Computed values

β1-NiZn by GGA-PBEsol -> ΔHf -0.27 eV atom⁻¹
cubic V3Ni (Pm-3n) by MACE-MPA-0 (machine-learned potential) -> ΔHf -0.15 eV atom⁻¹
MnNi2Sb (P63/mmc) by DFT-LDA (remark: doubtful: it includes the strain energy of another functional's geometry) -> ΔHf 0.02 eV atom⁻¹
TaNbP2 (P3m1) by GGA-PBE -> ΔHf -0.16 eV atom⁻¹
trigonal Sn2PtS2Se4 (P3m1) by DFT-LDA (remark: doubtful: it includes the strain energy of another functional's geometry) -> ΔHf -0.41 eV atom⁻¹
tetragonal iron distannide (I4/mcm), ferromagnetic order by rSCAN (remark: doubtful: it includes the strain energy of another functional's geometry) -> ΔHf 0.16 eV atom⁻¹
cubic Na3TlF6 (Fm-3m) by SevenNet-0 (machine-learned potential) -> ΔHf -2.26 eV atom⁻¹
half-Heusler hafnium nickel tin (F-43m) by PET-OMat-S (machine-learned potential) -> ΔHf -0.63 eV atom⁻¹